Calculated properties

r²SCAN-D4/SMD//B3LYP-D4 with no outer waters and a literature proton hydration energy run on aqueous-phase conversion of [VO(C6H5O2)(OH)(H2O)2]⁺ to [VO(C6H5O2)(OH)2] with release of H2O and H⁺, ligand, in any protonation state: catecholate (remark: the same calculation in ωB97M-V/SMD missed its lab check; the method's mean absolute error on like measurements is 4.0 log units) finished: pKa (25 °C) = -5.1
ωB97M-V/SMD//B3LYP-D4 with 12 explicit outer waters run on the aqueous equilibrium C2H8O7P2 ⇌ C2H7O7P2⁻ + H⁺, ligand, in any protonation state: 1-hydroxyethane-1,1-diphosphonate (remark: the method's mean absolute error on like measurements is 1.1 log units) finished: pKa (25 °C) = 2.5, standard-state reaction Gibbs free energy (25 °C) = 14.0 kJ mol⁻¹
ωB97M-V/SMD//B3LYP-D4 with no outer waters and a literature proton hydration energy run on formation of the [Ru(C6H5O7)(OH)(H2O)2]⁻ anion by H⁺ release from aqueous [Ru(C6H5O7)(H2O)3], ligand, in any protonation state: citrate (remark: this method missed its lab check; the method's mean absolute error on like measurements is 4.1 log units) finished: pKa (25 °C) = 3.7, standard-state reaction Gibbs free energy (25 °C) = 21.2 kJ mol⁻¹
ωB97M-V/SMD//B3LYP-D4 with 12 explicit outer waters run on aqueous-phase deprotonation reaction [Co(HO2)(H2O)5]²⁺ → [Co(O2)(H2O)5]⁺ + H⁺, ligand, in any protonation state: peroxide (remark: this method missed its lab check; the method's mean absolute error on like measurements is 1.6 log units; a ligand is largely a radical, so the oxidation state is only formal) finished: pKa (25 °C) = -1.0, standard-state reaction Gibbs free energy (25 °C) = -5.5 kJ mol⁻¹
PBE0-D3(BJ)/SMD//B3LYP-D4 with no outer waters and a literature proton hydration energy run on acid dissociation C3H8NO2⁺ ⇌ C3H7NO2 + H⁺ in water, ligand, in any protonation state: β-alaninate (remark: the same calculation in ωB97M-V/SMD missed its lab check; the method's mean absolute error on like measurements is 3.8 log units) finished: pKa (25 °C) = 5.4
ωB97M-V/SMD//B3LYP-D4 with 12 explicit outer waters run on aqueous-phase deprotonation reaction [In(CH3N5)(OH)(H2O)4]²⁺ → [In(CH3N5)(OH)2(H2O)3]⁺ + H⁺, ligand, in any protonation state: 5-aminotetrazolate (remark: this method missed its lab check; the method's mean absolute error on like measurements is 1.6 log units) finished: pKa (25 °C) = 6.7, standard-state reaction Gibbs free energy (25 °C) = 38.2 kJ mol⁻¹
r²SCAN-D4/SMD//B3LYP-D4 with no outer waters and a literature proton hydration energy run on aqueous hydrolysis step [Al(C10H12N2O8)]⁻ + H2O → [Al(C10H12N2O8)(OH)]²⁻ + H⁺, ligand, in any protonation state: ethylenediaminetetraacetate (remark: the same calculation in ωB97M-V/SMD missed its lab check; the method's mean absolute error on like measurements is 4.0 log units) finished: pKa (25 °C) = 12.6
ωB97M-V/SMD//B3LYP-D4 with 12 explicit outer waters plus a DLPNO-CCSD(T) correction found without them run on the aqueous equilibrium [Ru(C2H3N3)(H2O)5]²⁺ ⇌ [Ru(C2H2N3)(H2O)5]⁺ + H⁺, ligand, in any protonation state: 1,2,4-triazole (remark: the same calculation in ωB97M-V/SMD missed its lab check; the method's mean absolute error on like measurements is 1.9 log units) finished: pKa (25 °C) = 5.2
r²SCAN-D4/SMD//B3LYP-D4 with no outer waters and a literature proton hydration energy run on reaction [RuO2(H2O)4]²⁺ ⇌ [RuO2(OH)(H2O)2]⁺ + H2O + H⁺ in aqueous solution (remark: the same calculation in ωB97M-V/SMD missed its lab check; the method's mean absolute error on like measurements is 4.0 log units; a closed shell was kept, though an open one is lower) finished: pKa (25 °C) = -12.2
r²SCAN-D4/SMD//B3LYP-D4 with no outer waters and a literature proton hydration energy run on aqueous deprotonation reaction [Bi(OH)2(H2O)4]⁺ → [Bi(OH)3] + H⁺ + 3 H2O (remark: the same calculation in ωB97M-V/SMD missed its lab check; the method's mean absolute error on like measurements is 4.0 log units) finished: pKa (25 °C) = -0.1
PBE0-D3(BJ)/SMD//B3LYP-D4 with no outer waters and a literature proton hydration energy run on reaction [GaF2(H2O)4]⁺(aq) ⇌ [GaF2(OH)(H2O)3](aq) + H⁺(aq) (remark: the same calculation in ωB97M-V/SMD missed its lab check; the method's mean absolute error on like measurements is 4.1 log units) finished: pKa (25 °C) = 5.7
ωB97M-V/C-PCM//B3LYP-D4 with no outer waters and a literature proton hydration energy run on the aqueous equilibrium [TiO(C2H4O2)(H2O)4]²⁺ ⇌ [TiO(C2H3O2)(H2O)4]⁺ + H⁺, ligand, in any protonation state: acetate (remark: the same calculation in ωB97M-V/SMD missed its lab check) finished: pKa (25 °C) = -12.2
PBE0-D3(BJ)/SMD//B3LYP-D4 with 12 explicit outer waters run on solution-phase equilibrium [SbF(OH)5]⁻ ⇄ [SbOF(OH)4]²⁻ + H⁺ (solvent: water) (remark: the same calculation in ωB97M-V/SMD missed its lab check; the method's mean absolute error on like measurements is 2.2 log units) finished: pKa (25 °C) = 11.0
r²SCAN-D4/SMD//B3LYP-D4 with 12 explicit outer waters run on the aqueous equilibrium [Co(H2O)6]²⁺ ⇌ [Co(OH)(H2O)5]⁺ + H⁺ (remark: the same calculation in ωB97M-V/SMD missed its lab check; the method's mean absolute error on like measurements is 2.6 log units) finished: pKa (25 °C) = 4.7
PBE0-D3(BJ)/SMD//B3LYP-D4 with 12 explicit outer waters run on aqueous hydrolysis step [Si(C2H4NO2)(OH)4]⁻ + H2O → [Si(C2H4NO2)(OH)5]²⁻ + H⁺, ligand, in any protonation state: glycinate (remark: the same calculation in ωB97M-V/SMD missed its lab check; the method's mean absolute error on like measurements is 2.2 log units) finished: pKa (25 °C) = 14.1
DLPNO-CCSD(T)/CBS//B3LYP-D4 plus ωB97M-V/SMD solvation with no outer waters and a literature proton hydration energy run on solution-phase equilibrium [CrO3(OH)]⁻ ⇄ [CrO4]²⁻ + H⁺ (solvent: water) (remark: the same calculation in ωB97M-V/SMD missed its lab check; the method's mean absolute error on like measurements is 4.4 log units; a large T1 diagnostic) finished: pKa (25 °C) = 14.2
ωB97M-V/SMD//B3LYP-D4 with 12 explicit outer waters run on aqueous-phase conversion of [Ce(C6H4O2)(H2O)6]⁺ to [Ce(C6H4O2)(OH)(H2O)4] with release of H2O and H⁺, ligand, in any protonation state: catecholate (remark: this method missed its lab check; the method's mean absolute error on like measurements is 1.6 log units) finished: pKa (25 °C) = 12.6, standard-state reaction Gibbs free energy (25 °C) = 72.0 kJ mol⁻¹
ωB97M-V/SMD//B3LYP-D4 with no outer waters and a literature proton hydration energy run on aqueous-phase deprotonation reaction [Sc(OH)(H2O)5]²⁺ → [Sc(OH)2(H2O)4]⁺ + H⁺ (remark: this method missed its lab check; the method's mean absolute error on like measurements is 4.1 log units; a structure keeps a stray imaginary mode) finished: pKa (25 °C) = 2.6, standard-state reaction Gibbs free energy (25 °C) = 15.0 kJ mol⁻¹
PBE0-D3(BJ)/SMD//B3LYP-D4 with no outer waters and a literature proton hydration energy run on reaction [Y(OH)(H2O)7]²⁺ ⇌ [Y(OH)2(H2O)5]⁺ + H2O + H⁺ in aqueous solution (remark: the same calculation in ωB97M-V/SMD missed its lab check; the method's mean absolute error on like measurements is 4.1 log units) finished: pKa (25 °C) = 9.7
LC-ωPBE-D3(BJ)/SMD//B3LYP-D4 with no outer waters and a literature proton hydration energy run on reaction [Al(C3H2O4)(H2O)4]⁺(aq) ⇌ [Al(C3H2O4)(OH)(H2O)3](aq) + H⁺(aq), ligand, in any protonation state: malonate (remark: the same calculation in ωB97M-V/SMD missed its lab check; the method's mean absolute error on like measurements is 4.1 log units) finished: pKa (25 °C) = 3.8
PBE0-D3(BJ)/SMD//B3LYP-D4 with 12 explicit outer waters run on formation of the [GeF(OH)4]⁻ anion by H⁺ release from aqueous [GeF(OH)3(H2O)] (remark: the same calculation in ωB97M-V/SMD missed its lab check; the method's mean absolute error on like measurements is 2.2 log units) finished: pKa (25 °C) = 4.9
PBE0-D3(BJ)/SMD//B3LYP-D4 with 12 explicit outer waters run on aqueous-phase deprotonation reaction [Ru(C3H3O4)(H2O)4]²⁺ → [Ru(C3H2O4)(H2O)4]⁺ + H⁺, ligand, in any protonation state: malonate (remark: the same calculation in ωB97M-V/SMD missed its lab check; the method's mean absolute error on like measurements is 2.2 log units) finished: pKa (25 °C) = -3.7
LC-ωPBE-D3(BJ)/SMD//B3LYP-D4 with no outer waters and a literature proton hydration energy run on solution-phase equilibrium [WO2Cl(OH)2(H2O)]⁻ ⇄ [WO2Cl(OH)3]²⁻ + H⁺ (solvent: water) (remark: the same calculation in ωB97M-V/SMD missed its lab check; the method's mean absolute error on like measurements is 4.1 log units) finished: pKa (25 °C) = 12.2
PBE0-D3(BJ)/SMD//B3LYP-D4 with 12 explicit outer waters run on formation of the [ZrF(OH)4(H2O)]⁻ anion by H⁺ release from aqueous [ZrF(OH)3(H2O)2] (remark: the same calculation in ωB97M-V/SMD missed its lab check; the method's mean absolute error on like measurements is 2.2 log units) finished: pKa (25 °C) = 2.8
LC-ωPBE-D3(BJ)/SMD//B3LYP-D4 with no outer waters and a literature proton hydration energy run on formation of the [ZrCl2(OH)3(H2O)]⁻ anion by H⁺ release from aqueous [ZrCl2(OH)2(H2O)2] (remark: the same calculation in ωB97M-V/SMD missed its lab check; the method's mean absolute error on like measurements is 4.1 log units) finished: pKa (25 °C) = 6.1
r²SCAN-D4/SMD//B3LYP-D4 with no outer waters and a literature proton hydration energy run on acid dissociation [Ti(OH)3(H2O)3] ⇌ [Ti(OH)4(H2O)]⁻ + H2O + H⁺ in aqueous solution (remark: the same calculation in ωB97M-V/SMD missed its lab check; the method's mean absolute error on like measurements is 4.0 log units) finished: pKa (25 °C) = 10.2
LC-ωPBE-D3(BJ)/SMD//B3LYP-D4 with no outer waters and a literature proton hydration energy run on formation of the [Co(C3H2O4)(OH)(H2O)3]⁻ anion by H⁺ release from aqueous [Co(C3H2O4)(H2O)4], ligand, in any protonation state: malonate (remark: the same calculation in ωB97M-V/SMD missed its lab check; the method's mean absolute error on like measurements is 4.1 log units) finished: pKa (25 °C) = 14.2
ωB97M-V/SMD//B3LYP-D4 with 12 explicit outer waters run on the aqueous equilibrium [RuO3(OH)(H2O)]⁻ ⇌ [RuO3(OH)2]²⁻ + H⁺ (remark: this method missed its lab check; the method's mean absolute error on like measurements is 1.6 log units) finished: pKa (25 °C) = 8.0, standard-state reaction Gibbs free energy (25 °C) = 45.7 kJ mol⁻¹
DLPNO-CCSD(T)/CBS//B3LYP-D4 plus ωB97M-V/SMD solvation with no outer waters and a literature proton hydration energy run on aqueous-phase deprotonation reaction [Al(C2HO4)(H2O)4]²⁺ → [Al(C2O4)(H2O)4]⁺ + H⁺, ligand, in any protonation state: oxalate (remark: the same calculation in ωB97M-V/SMD missed its lab check; the method's mean absolute error on like measurements is 4.4 log units) finished: pKa (25 °C) = -8.0
r²SCAN-D4/SMD//B3LYP-D4 with no outer waters and a literature proton hydration energy run on reaction [La(OH)3(H2O)4] ⇌ [La(OH)4(H2O)]⁻ + 2 H2O + H⁺ in aqueous solution (remark: the same calculation in ωB97M-V/SMD missed its lab check; the method's mean absolute error on like measurements is 4.0 log units) finished: pKa (25 °C) = 12.8
ωB97M-V/SMD//B3LYP-D4 with 12 explicit outer waters run on acid dissociation [Zn(OH)2(H2O)3] ⇌ [Zn(OH)3(H2O)]⁻ + H2O + H⁺ in aqueous solution (remark: this method missed its lab check; the method's mean absolute error on like measurements is 1.6 log units) finished: pKa (25 °C) = 9.9, standard-state reaction Gibbs free energy (25 °C) = 56.7 kJ mol⁻¹
PBE0-D3(BJ)/SMD//B3LYP-D4 with no outer waters and a literature proton hydration energy run on solution-phase equilibrium [WO3(OH)]⁻ ⇄ [WO4]²⁻ + H⁺ (solvent: water) (remark: the same calculation in ωB97M-V/SMD missed its lab check; the method's mean absolute error on like measurements is 4.1 log units) finished: pKa (25 °C) = 10.7